compound	case	functional	remark	result
C-substituted SiGe (F-43m, Si-site dopant fraction 6.25%, dopant concentration 1.5×10²¹ cm⁻³)	ordered-alloy model without spin-orbit coupling, periodic arrangement of neutral dopant atoms, undoped bulk r2SCAN cell dimensions	r2SCAN	not checked against measurements	valence-band shift ΔE_v relative to the undoped crystal, aligned at the host cores -0.014 eV; Bloch character retained by the valence band edge 94 %; C contribution to the valence band maximum 3.0 %; dopant-induced CB edge shift (host-core reference) 0.001 eV; band-unfolding weight of the CBM state 94 %; percentage contribution of carbon to the conduction band minimum (CBM) 3.9 %
SiC (polytype 3C, space group F-43m, dopant Sb, C-site dopant occupancy 6.25%, concentration 3.0×10²¹ cm⁻³)	periodic charge-neutral doping, pristine r2SCAN lattice constants, SOC not included	HSE06 on r2SCAN geometries	not checked against measurements	valence-band shift ΔE_v relative to the undoped crystal, aligned at the host cores 0.656 eV; Bloch character retained by the valence band edge 53 %; Sb contribution to the valence band maximum 31 %; dopant-induced CB edge shift (host-core reference) -0.318 eV; band-unfolding weight of the CBM state 96 %; percentage contribution of antimony to the conduction band minimum (CBM) 8.2 %
SiGe (space group F-43m) doped with 2.2×10²⁰ cm⁻³ In occupying 0.926% of the Ge sublattice	ordered-alloy model without spin-orbit coupling, periodic arrangement of neutral dopant atoms, undoped bulk r2SCAN cell dimensions	r2SCAN	not checked against measurements	valence-band shift ΔE_v relative to the undoped crystal, aligned at the host cores 0.062 eV; Bloch character retained by the valence band edge 93 %; In contribution to the valence band maximum 2.6 %; dopant-induced CB edge shift (host-core reference) 0.017 eV; band-unfolding weight of the CBM state 99 %; percentage contribution of indium to the conduction band minimum (CBM) 0.4 %
heavily doped Ge (Fd-3m) with As substituting for 1.85% of the host atoms (8.1×10²⁰ cm⁻³)	periodic dopants in the neutral charge state, undoped r2SCAN lattice vectors, spin-orbit effects omitted, bottom of the conduction band taken at L	r2SCAN	not checked against measurements	valence-band shift ΔE_v relative to the undoped crystal, aligned at the host cores -0.067 eV; Bloch character retained by the valence band edge 99 %; As contribution to the valence band maximum 1.5 %; dopant-induced CB edge shift (host-core reference) -0.122 eV; band-unfolding weight of the CBM state 92 %; percentage contribution of arsenic to the conduction band minimum (CBM) 4.9 %
cubic In2O3 (Ia-3) doped with 1.9×10²¹ cm⁻³ Mo (6.25% of the In sites)	ordered neutral dopants, site CN = 6 (O neighbors), undoped-host lattice (r2SCAN), site sym. -3, w/o SOC	r2SCAN	not checked against measurements; another form is close in energy, and other methods may prefer it; dopant states pin the Fermi level, so the carrier count is an estimate	valence-band shift ΔE_v relative to the undoped crystal, aligned at the host cores -0.066 eV; Bloch character retained by the valence band edge 85 %; Mo contribution to the valence band maximum 0.5 %; VBM spin splitting (minority − majority) 0.029 eV; dopant-induced CB edge shift (host-core reference) 0.133 eV; band-unfolding weight of the CBM state 88 %
β-Ga2O3:Zr (C2/m) with [Zr] = 1.6×10²¹ cm⁻³ (4.17% of the Ga sites)	neutral dopant in a periodic supercell, site coordinated by 6 O, undoped r2SCAN lattice parameters, C_s site symmetry, without SOC	HSE06 on r2SCAN geometries	not checked against measurements	valence-band shift ΔE_v relative to the undoped crystal, aligned at the host cores -0.068 eV; Bloch character retained by the valence band edge 94 %; Zr contribution to the valence band maximum 0.0 %; dopant-induced CB edge shift (host-core reference) -0.091 eV; band-unfolding weight of the CBM state 96 %; percentage contribution of zirconium to the conduction band minimum (CBM) 0.9 %
cubic In2O3 (Ia-3) doped with 1.9×10²¹ cm⁻³ Nb (6.25% of the In sites)	ordered neutral dopants, site CN = 6 (O neighbors), undoped-host lattice (r2SCAN), site sym. 2, w/o SOC	LAK on r2SCAN geometries	not checked against measurements; another form is close in energy, and other methods may prefer it	valence-band shift ΔE_v relative to the undoped crystal, aligned at the host cores -0.117 eV; Bloch character retained by the valence band edge 86 %; Nb contribution to the valence band maximum 0.2 %; VBM spin splitting (minority − majority) 0.018 eV; dopant-induced CB edge shift (host-core reference) 0.107 eV; band-unfolding weight of the CBM state 95 %
InGaZnO4 (space group R3m) doped with 1.4×10²¹ cm⁻³ Ge on 11.1% of the Ga sites	host crystal with unmixed Ga and Zn layers at its undoped r2SCAN lattice constants, regularly spaced neutral dopants, without spin-orbit effects	LAK on r2SCAN geometries	not checked against measurements	valence-band shift ΔE_v relative to the undoped crystal, aligned at the host cores -0.063 eV; Bloch character retained by the valence band edge 98 %; Ge contribution to the valence band maximum 0.1 %; dopant-induced CB edge shift (host-core reference) -0.129 eV; band-unfolding weight of the CBM state 99 %; percentage contribution of germanium to the conduction band minimum (CBM) 3.5 %
hydrogen-doped SnO2 (space group P42/mnm) with 3.12% of the oxygen substituted (1.7×10²¹ dopant atoms/cm³)	periodic charge-neutral doping, pristine r2SCAN lattice constants, SOC not included	LAK on r2SCAN geometries	not checked against measurements	valence-band shift ΔE_v relative to the undoped crystal, aligned at the host cores -0.076 eV; Bloch character retained by the valence band edge 93 %; H contribution to the valence band maximum 0.0 %; dopant-induced CB edge shift (host-core reference) 0.305 eV; band-unfolding weight of the CBM state 92 %; percentage contribution of hydrogen to the conduction band minimum (CBM) 2.9 %
Bi-substituted SiGe (F-43m, Si-site dopant fraction 6.25%, dopant concentration 1.5×10²¹ cm⁻³)	ordered-alloy model without spin-orbit coupling, periodic arrangement of neutral dopant atoms, undoped bulk r2SCAN cell dimensions	HSE06 on r2SCAN geometries	not checked against measurements	valence-band shift ΔE_v relative to the undoped crystal, aligned at the host cores -0.045 eV; Bloch character retained by the valence band edge 96 %; Bi contribution to the valence band maximum 5.8 %; dopant-induced CB edge shift (host-core reference) -0.185 eV; band-unfolding weight of the CBM state 87 %; percentage contribution of bismuth to the conduction band minimum (CBM) 9.3 %
SiGe (space group F-43m) doped with 3.7×10²⁰ cm⁻³ C occupying 1.56% of the Si sublattice	ordered-alloy model without spin-orbit coupling, periodic arrangement of neutral dopant atoms, undoped bulk r2SCAN cell dimensions	r2SCAN	not checked against measurements	valence-band shift ΔE_v relative to the undoped crystal, aligned at the host cores -0.003 eV; Bloch character retained by the valence band edge 99 %; C contribution to the valence band maximum 0.7 %; dopant-induced CB edge shift (host-core reference) -0.007 eV; band-unfolding weight of the CBM state 96 %; percentage contribution of carbon to the conduction band minimum (CBM) 1.8 %
SiGe (F-43m) with B on 6.25% of the Ge sites (1.5×10²¹ cm⁻³)	ordered alloy, periodic array of neutral dopants, at the undoped r2SCAN lattice, no spin-orbit coupling	r2SCAN	not checked against measurements	valence-band shift ΔE_v relative to the undoped crystal, aligned at the host cores 0.109 eV; Bloch character retained by the valence band edge 98 %; B contribution to the valence band maximum 3.3 %; dopant-induced CB edge shift (host-core reference) 0.076 eV; band-unfolding weight of the CBM state 97 %; percentage contribution of boron to the conduction band minimum (CBM) 0.7 %
β-Ga2O3 (C2/m) with Ti on 2.5% of the Ga sites (9.5×10²⁰ cm⁻³)	periodic array of neutral dopants, site beside 6 O, at the undoped r2SCAN lattice, no spin-orbit coupling	r2SCAN	not checked against measurements; dopant states pin the Fermi level, so the carrier count is an estimate	valence-band shift ΔE_v relative to the undoped crystal, aligned at the host cores -0.014 eV; Bloch character retained by the valence band edge 99 %; Ti contribution to the valence band maximum 0.1 %; VBM spin splitting (minority − majority) -0.001 eV; dopant-induced CB edge shift (host-core reference) 0.074 eV; band-unfolding weight of the CBM state 97 %
InAs (F-43m) with Sn on 6.25% of the In sites (1.1×10²¹ cm⁻³)	periodic array of neutral dopants, at the undoped r2SCAN+rVV10 lattice, no spin-orbit coupling	TASK on r2SCAN geometries	not checked against measurements	valence-band shift ΔE_v relative to the undoped crystal, aligned at the host cores -0.068 eV; Bloch character retained by the valence band edge 99 %; Sn contribution to the valence band maximum 1.0 %; dopant-induced CB edge shift (host-core reference) -0.202 eV; band-unfolding weight of the CBM state 95 %; percentage contribution of tin to the conduction band minimum (CBM) 5.4 %
2H-WS2 (P63/mmc) with Cl on 6.25% of the S sites (2.3×10²¹ cm⁻³)	bulk layered crystal, periodic array of neutral dopants, at the undoped r2SCAN+rVV10 lattice, no spin-orbit coupling	LAK on r2SCAN+rVV10 geometries	not checked against measurements; dopant states pin the Fermi level, so the carrier count is an estimate	valence-band shift ΔE_v relative to the undoped crystal, aligned at the host cores -0.078 eV; Bloch character retained by the valence band edge 97 %; Cl contribution to the valence band maximum 0.5 %; VBM spin splitting (minority − majority) 0.049 eV; dopant-induced CB edge shift (host-core reference) -0.224 eV; band-unfolding weight of the CBM state 76 %
cubic In2O3 (Ia-3) doped with 1.9×10²¹ cm⁻³ F (4.17% of the O sites)	periodic charge-neutral doping, pristine r2SCAN lattice constants, SOC not included	HSE06 on r2SCAN geometries	not checked against measurements	valence-band shift ΔE_v relative to the undoped crystal, aligned at the host cores -0.050 eV; Bloch character retained by the valence band edge 96 %; F contribution to the valence band maximum 0.1 %; dopant-induced CB edge shift (host-core reference) -0.293 eV; band-unfolding weight of the CBM state 99 %; percentage contribution of fluorine to the conduction band minimum (CBM) 0.7 %
InAs (space group F-43m) doped with 5.6×10²⁰ cm⁻³ Be occupying 3.12% of the In sublattice	periodic doping, neutral charge state, lattice vectors held at pristine r2SCAN+rVV10 values, SOC off	TASK on r2SCAN geometries	not checked against measurements	valence-band shift ΔE_v relative to the undoped crystal, aligned at the host cores 0.033 eV; Bloch character retained by the valence band edge 98 %; Be contribution to the valence band maximum 0.3 %; dopant-induced CB edge shift (host-core reference) 0.067 eV; band-unfolding weight of the CBM state 100 %; percentage contribution of beryllium to the conduction band minimum (CBM) 1.1 %
SnO2 (P42/mnm) with Nb on 2.08% of the Sn sites (5.7×10²⁰ cm⁻³)	periodic array of neutral dopants, at the undoped r2SCAN lattice, no spin-orbit coupling	LAK on r2SCAN geometries	not checked against measurements; dopant states pin the Fermi level, so the carrier count is an estimate	valence-band shift ΔE_v relative to the undoped crystal, aligned at the host cores -0.018 eV; Bloch character retained by the valence band edge 99 %; Nb contribution to the valence band maximum 0.0 %; dopant-induced CB edge shift (host-core reference) 0.047 eV; band-unfolding weight of the CBM state 97 %; percentage contribution of niobium to the conduction band minimum (CBM) 0.6 %
InGaZnO4 (space group R3m) doped with 1.4×10²¹ cm⁻³ Sn on 11.1% of the In sites	host crystal with unmixed Ga and Zn layers at its undoped r2SCAN lattice constants, regularly spaced neutral dopants, without spin-orbit effects	r2SCAN	not checked against measurements	valence-band shift ΔE_v relative to the undoped crystal, aligned at the host cores 0.014 eV; Bloch character retained by the valence band edge 99 %; Sn contribution to the valence band maximum 0.0 %; dopant-induced CB edge shift (host-core reference) -0.129 eV; band-unfolding weight of the CBM state 98 %; percentage contribution of tin to the conduction band minimum (CBM) 3.9 %
SiC (polytype 3C, space group F-43m, dopant Bi, Si-site dopant occupancy 3.7%, concentration 1.8×10²¹ cm⁻³)	periodic charge-neutral doping, pristine r2SCAN lattice constants, SOC not included	LAK on r2SCAN geometries	not checked against measurements	valence-band shift ΔE_v relative to the undoped crystal, aligned at the host cores -0.047 eV; Bloch character retained by the valence band edge 95 %; Bi contribution to the valence band maximum 2.9 %; dopant-induced CB edge shift (host-core reference) -0.103 eV; band-unfolding weight of the CBM state 97 %; percentage contribution of bismuth to the conduction band minimum (CBM) 6.0 %
Si (Fd-3m) with Al on 1.56% of the Si sites (7.7×10²⁰ cm⁻³)	periodic array of neutral dopants, at the undoped r2SCAN lattice, no spin-orbit coupling	LAK on r2SCAN geometries	not checked against measurements	valence-band shift ΔE_v relative to the undoped crystal, aligned at the host cores 0.132 eV; Bloch character retained by the valence band edge 93 %; Al contribution to the valence band maximum 3.6 %; dopant-induced CB edge shift (host-core reference) 0.056 eV; band-unfolding weight of the CBM state 99 %; percentage contribution of aluminum to the conduction band minimum (CBM) 0.9 %
In2O3 in the Ia-3 structure with 3.12% substitution of In by Lu (9.5×10²⁰ cm⁻³)	ordered neutral dopants, site CN = 6 (O neighbors), undoped-host lattice (r2SCAN), site sym. 2, w/o SOC	r2SCAN	not checked against measurements; another form is close in energy, and other methods may prefer it	valence-band shift ΔE_v relative to the undoped crystal, aligned at the host cores -0.011 eV; Bloch character retained by the valence band edge 97 %; Lu contribution to the valence band maximum 0.1 %; dopant-induced CB edge shift (host-core reference) 0.084 eV; band-unfolding weight of the CBM state 98 %; percentage contribution of lutetium to the conduction band minimum (CBM) 0.9 %
ZnO (P63mc) with In on 6.25% of the Zn sites (2.6×10²¹ cm⁻³)	periodic array of neutral dopants, at the undoped r2SCAN lattice, no spin-orbit coupling	HSE06 on r2SCAN geometries	not checked against measurements	valence-band shift ΔE_v relative to the undoped crystal, aligned at the host cores -0.040 eV; Bloch character retained by the valence band edge 88 %; In contribution to the valence band maximum 0.2 %; dopant-induced CB edge shift (host-core reference) -0.562 eV; band-unfolding weight of the CBM state 96 %; percentage contribution of indium to the conduction band minimum (CBM) 12 %
hydrogen-doped SnO2 (space group P42/mnm) with 2.08% of the oxygen substituted (1.1×10²¹ dopant atoms/cm³)	periodic charge-neutral doping, pristine r2SCAN lattice constants, SOC not included	HSE06 on r2SCAN geometries	not checked against measurements	valence-band shift ΔE_v relative to the undoped crystal, aligned at the host cores -0.051 eV; Bloch character retained by the valence band edge 95 %; H contribution to the valence band maximum 0.0 %; dopant-induced CB edge shift (host-core reference) 0.118 eV; band-unfolding weight of the CBM state 94 %; percentage contribution of hydrogen to the conduction band minimum (CBM) 2.0 %